First-principles data

[SiO2(C9H6NO)(OH)]²⁻(aq) (tetrahedral, singlet, ligand bound by 1 phenolic O; ligand, in any protonation state: 8-hydroxyquinolinate) was studied in ωB97M-V/SMD//B3LYP-D4 with no outer waters, where its IAO partial charge of Si equals 1.77 e, its intrinsic atomic orbital charge on the 8-hydroxyquinolinate ligand equals -0.64 e, its IAO atomic charge averaged over the oxo O atoms equals -1.28 e, its IAO charge on the hydroxide ligand equals -0.57 e and its net atomic charge of the most positive H from IAO population analysis equals 0.395 e.